Calculated properties

crystal & space group & system & method & result & measured \\
\hline
orthorhombic Ru2YSiC(110) surface & Cmcm, #63 & - & r²SCAN & surface energy 2.2 J/m2 & - \\
rhombohedral Sb & R-3m & (0001) surface & r2SCAN+rVV10 & work function 4.3 eV & Sb (R-3m): work function = 4.55 eV (polycrystal, preferred literature value) \\